{"compound": "Σ75 (7-51)[11-2] symmetric tilt grain boundary in rock-salt MgO", "method": "r²SCAN", "minimum Mg-Mg distance [angstrom]": 2.57, "Mg-O distance of closest approach [angstrom]": 1.88, "minimum O-O distance [angstrom]": 2.78}